Crystal & Space group & System & Functional & Remark & Result \\
\hline
HgSbAs(11$\bar{2}$0) surface & #156 & t$_{film}$ = 9.9 Å & BEEF-vdW & - & VBM depth below vacuum 4.6 eV \\
Ta$_3$Ge$_2$(100) surface & #127 & t$_{film}$ = 10.2 Å & r2SCAN+SOC & - & workfunction 4.5 eV \\
B1 KH & - & Na substituting for K (NaK), sublattice concentration 1/16 & r2SCAN & - & substitution energy 0.3 eV \\
Zr$_5$GeSb$_3$ & #193 & Al substituting for Ge (AlGe), sublattice concentration 1/4 & HSE06 & - & electronic DOS in a window of about ±0.4 eV centered on the Fermi energy 0.363 states/eV per atom \\
Ti$_2$GeO$_6$(001) surface & #136 & t$_{film}$ = 13.2 Å & HSE06 & - & mean nearest-neighbour distance 1.868 Å; film thickness t from the outermost nuclear positions 11.68 Å; minimum nearest-neighbour distance 1.804 Å \\
Cs$_2$Se$_3$ & #36 & - & PET-OMAD-S+D3(BJ) (machine-learned potential) & - & enthalpy of formation -0.9 eV atom⁻¹ \\
Sr2Sn2Bi & - & (110) film, about 9 Å thick (on the ordered crystal's own axes) & PBEsol & - & workfunction 3.2 eV \\
LaAlTaNbO$_8$ & #3 & - & r2SCAN & doubtful & hole effective mass (harmonic mean over directions) 1.322 m₀ \\
HfZr$_3$N$_4$ & #187 & - & HSE06 & - & electronic DOS in a window of about ±0.4 eV centered on the Fermi energy 0.207 states/eV per atom \\
HfTiNi2 & P21/m & (010) surface, 4.0 Å film & HISS & doubtful: it includes the strain energy of another functional's geometry & surface energy σ 2.2 J/m2 \\
Ga5Al3N5P3 & P3m1 & In substituting for Ga (site 4 of 5), 1 in 15 & r2SCAN+SOC & - & electronic DOS in a window of about ±0.4 eV centered on the Fermi energy 0.055 states/eV per atom \\
Mg$_2$LaAu$_4$Zn & #166 & - & r2SCAN+D3(BJ)-ATM & - & calculated energy gap 0.0 eV \\
Pt2In3 & P-3m1 & As substituting for Pt, 1 in 12 & LDA & doubtful: it includes the strain energy of another functional's geometry & substitution energy 2.1 eV \\
InSnBi & #216 & Mg substituting for In (MgIn), sublattice concentration 1/8 & PET-OMat-S (machine-learned potential) & - & substitution energy 0.0 eV \\
Sr$_2$RuAlO$_6$ & #225 & La substituting for Sr (LaSr), sublattice concentration 1/8 & r2SCAN & not the ground state & largest on-site spin moment 1.818 Bohr magnetons \\
SnTe$_3$(110) surface & #123 & t$_{film}$ = 9.4 Å & LDA & - & calculated energy gap 0.0 eV \\
TaCu5 & P4/mmm & (101) surface, 7.8 Å film & ADP (force field) & - & surface energy σ 1.9 J/m2 \\
Cs$_2$SrCdAs$_2$ & #115 & Ra substituting for Cs (RaCs), sublattice concentration 1/8 & PBEsol+SOC & - & substitution energy 0.0 eV \\
HfNb$_2$IrO$_8$ & #65 & - & MACE-MPA-0 (machine-learned potential) & - & lowest zone-center optical phonon frequency (negative if imaginary) 75.83 1/cm \\
Pd$_7$Cu$_5$ & - & thin (100)-oriented layer, approximately 7 Å in thickness, {10-10}-oriented with respect to the parent hexagonal axes & MGGAC & - & workfunction 5.0 eV \\
CdSn$_4$Se$_5$(100) surface & #87 & t$_{film}$ = 9.3 Å & HSE06 & - & calculated minimum direct energy gap 1.451 eV \\
Ta$_2$Nb$_3$Fe & #8 & - & r2SCAN & - & average distance d$_{avg}$ from Ta to the 8 nearest atoms 2.804 Å; average distance d$_{avg}$ from Nb to the 8 nearest atoms 2.821 Å \\
Pd$_2$NiSn$_4$ & #166 & Ga substituting for Sn (GaSn) (7-fold site), sublattice concentration 1/16 & MS-PBEl & doubtful: it includes the strain energy of another functional's geometry & substitution energy -0.2 eV \\
TiSn$_3$S$_7$Se & #160 & neutral S vacancy (VS) (site 3 of 3), 24-atom simulation cell, with respect to the elemental phases & MS2 & doubtful: it includes the strain energy of another functional's geometry & energy of formation 1.5 eV \\
La$_6$AlTe$_2$ & #189 & - & PBEsol & - & enthalpy of formation -0.8 eV atom⁻¹ \\
FeAl$_3$Si$_2$ & #60 & Co substituting for Fe (CoFe), sublattice concentration 1/4 & LDA & - & substitution energy 0.1 eV \\
Y$_4$ZnAl & #123 & - & PET-OMat-S (machine-learned potential) & without LO-TO splitting & highest optical phonon frequency at Γ 224 1/cm \\
FePSe(001) surface & #14 & t$_{film}$ = 10.6 Å & r2SCAN+rVV10 & - & electron affinity χ 5.1 eV \\
BeCd$_3$Zn$_2$Te$_6$ & #1 & neutral Zn vacancy (VZn) (site 2 of 2), 24-atom simulation cell, with respect to the elemental phases & HSE06 & doubtful: it includes the strain energy of another functional's geometry & energy of formation 3.0 eV \\
CuHgF5 & P-1 & - & HSE06 & - & calculated electronic gap between occupied and empty levels 2.305 eV; largest on-site spin moment 1.275 Bohr magnetons \\
ZrTi$_2$Ni$_9$ & #166 & - & r2SCAN+SOC & - & electronic DOS in a window of about ±0.4 eV centered on the Fermi energy 0.309 states/eV per atom \\
CaMnNiP2 & I-4m2 & (100) surface, 7.5 Å film & PBEsol & - & electronic DOS in a window of about ±0.2 eV centered on the Fermi energy 0.624 states/eV per atom; near-E$_F$ spin polarization -12.56 %; largest on-site spin moment 2.560 Bohr magnetons \\